Computed values

Compound, System, Method, Result
the second transition state in the aqueous cleavage of the B-O bond of [B(OH)2F-OSiH3]⁻ (a cluster model of borosilicate glass) by acid hydrolysis with H3O⁺, "3 further explicit waters, etchant at 1 mol/L, dissociative path; at this point: B-O forms", B3LYP-D4/C-PCM, r(B–O_leaving) 3.509 angstrom; magnitude of the imaginary wavenumber 164 1/cm; length of the forming B–O bond 2.087 angstrom; attack angle relative to the bond to the leaving group 78 °
second intermediate in the aqueous cleavage of the B-O bond of BF2-OSi(OH)3 (a cluster model of borosilicate glass) by H3PO4, "3 further explicit waters, etchant at 1 mol/L, associative path; at this point: adduct", B3LYP-D4/C-PCM, r(B–O_leaving) 1.537 angstrom
"reactant-side complex (gas-phase ligand exchange, Si(OCH₃)₄ + BH₃ → SiH(OCH₃)₃ + BH₂OCH₃)", calculated as a singlet, ωB97X-D3(BJ), d(B–O) for the bond formed by the reaction 1.64 angstrom; Mayer bond order (MBO) of the B–O bond created during the reaction 0.51
gaseous BOCl2, name: dichlorooxoboron, ωB97X-D3(BJ), interatomic distance d(B-O) 1.338 angstrom; central atom–ligand distance d(B–Cl) 1.745 angstrom; angle Cl-B-Cl 124 °; angle Cl-B-O 118 °
third transition state for B–O bond cleavage in B(OH)₂-OB(OH)₂ (B₂O₃ cluster model) by H₃PO₄ in water, "3 further explicit waters, etchant at 1 mol/L, associative path; at this point: B-O breaks", B3LYP-D4/C-PCM, r(B–O_leaving) 1.922 angstrom; magnitude of the imaginary wavenumber 185 1/cm
gaseous BO, name: boron monoxide, ωB97X-D3(BJ), interatomic distance d(B-O) 1.203 angstrom
first transition state in the aqueous cleavage of the B-O bond of B(OH)2-OSi(OH)3 (a cluster model of borosilicate glass) by H2SO4, "3 further explicit waters, etchant at 1 mol/L, its parts already together, associative path; at this point: B-O forms and 2 H transfers", B3LYP-D4/C-PCM, r(B–O_leaving) 1.381 angstrom; magnitude of the imaginary wavenumber 231 1/cm; length of the forming B–O bond 1.953 angstrom; attack angle relative to the bond to the leaving group 103 °
gaseous B(OH)3, name: trihydroxyborane, ωB97X-D3(BJ), central atom–ligand distance d(B–O) 1.372 angstrom; angle O-B-O 120 °